First-principles data

r2SCAN on HSE06 geometries run on 4H-carborundum, Fᵢ–Fᵢ complex, 4H polytype, charge -1, spin 1/2, about Cs symmetry, nucleus: Si with 4 C at 1.85 to 1.89 Å, 4.36 Å from the atom with the most spin, mean of 2 alike (remark: this charge is never the stable one) finished: net spin on the atom (in its Voronoi cell) = 0.012 electrons
PBEsol on HSE06 geometries run on β-trisilicon tetranitride (P6₃/m, #176), point defect Cr_Si, charge 0, spin 1, about Cs symmetry, nucleus: Si with 4 N at 1.73 to 1.74 Å, 3.12 Å from the atom with the most spin, mean of 2 alike finished: net spin on the atom (in its Voronoi cell) = 0.009 electrons